Calculated properties

substitutional Cl at the O site in amorphous InGaZnO4, O site originally coordinated by Zn (1.91 Å) and three In (2.16, 2.16 and 2.29 Å)
functional: HSE06 (relaxed in HSE06)
remark: a learned potential made the glass; not checked against measurements; one site in one model
(+/−) CTL below the CBM: -0.85 eV